{"formula": "elpasolite ErNaCs2Cl6", "case": "hole carriers", "xc": "HSE", "absolute Seebeck coefficient S(T = 300 K) at doping level N = 1e+18 cm⁻³ [μV/K]": 743, "absolute Seebeck coefficient S(T = 300 K) at doping level N = 1e+19 cm⁻³ [μV/K]": 545, "absolute Seebeck coefficient S(T = 300 K) at doping level N = 1e+20 cm⁻³ [μV/K]": 346, "absolute Seebeck coefficient S(T = 300 K) at doping level N = 1e+21 cm⁻³ [μV/K]": 151}
{"formula": "tantalum gallium nitride Ta10Ga6N", "sg": "P-31m", "xc": "r²SCAN", "rms thermal displacement of Ta atoms parallel to c at 298 K [Å]": 0.062, "root mean square atomic displacement (Ta, ⊥ c, 298 K) [Å]": 0.057, "rms thermal displacement of Ga atoms parallel to c at 298 K [Å]": 0.076, "root mean square atomic displacement (Ga, ⊥ c, 298 K) [Å]": 0.058, "rms thermal displacement of N atoms parallel to c at 298 K [Å]": 0.071, "root mean square atomic displacement (N, ⊥ c, 298 K) [Å]": 0.065}
{"formula": "Sn2TeS6", "sg": "P-31m", "xc": "r2SCAN+rVV10 and r2SCAN", "average longitudinal optical (LO) phonon energy [meV]": 32}
{"formula": "ThSi2-type barium digermanide", "sg": "I4_1/amd", "xc": "r²SCAN", "electron-phonon coupling strength": 0.84, "relative contribution of the three lowest phonon branches to λ [%]": 23, "T_c [K]": 4.9, "anisotropic T_c [K]": 4.9, "T_c^McMillan [K]": 5.1, "critical temperature T_c estimated with the Allen–Dynes equation [K]": 5.3}
{"formula": "Cd4TeSe3", "sg": "P-43m", "xc": "r²SCAN", "lattice dilation term of the bandgap temperature coefficient at 300 K [meV/K]": -0.03, "lattice expansion contribution to the zero-point renormalization of the band gap [meV]": -6, "ΔE_g(300 K) from thermal expansion (incl. zero-point) [meV]": -10}
{"formula": "Ca2Rh", "sg": "Fm-3m", "xc": "r²SCAN", "remark": "without LO-TO splitting", "highest-frequency Γ mode without LO–TO splitting [cm-1]": 199}
{"formula": "BaCaSn", "sg": "P4/nmm", "xc": "r²SCAN", "rms thermal displacement of Ba atoms parallel to c at 298 K [Å]": 0.121, "root mean square atomic displacement (Ba, ⊥ c, 298 K) [Å]": 0.147, "rms thermal displacement of Ca atoms parallel to c at 298 K [Å]": 0.123, "root mean square atomic displacement (Ca, ⊥ c, 298 K) [Å]": 0.109, "rms thermal displacement of Sn atoms parallel to c at 298 K [Å]": 0.110, "root mean square atomic displacement (Sn, ⊥ c, 298 K) [Å]": 0.112}
{"formula": "zinc gallium telluride (ZnGa2Te4)", "sg": "P-42m", "case": "electron carriers", "xc": "HSE06 + SOC", "absolute Seebeck coefficient S(T = 300 K) at doping level N = 1e+18 cm⁻³ [μV/K]": -359, "absolute Seebeck coefficient S(T = 300 K) at doping level N = 1e+19 cm⁻³ [μV/K]": -193, "absolute Seebeck coefficient S(T = 300 K) at doping level N = 1e+20 cm⁻³ [μV/K]": -80}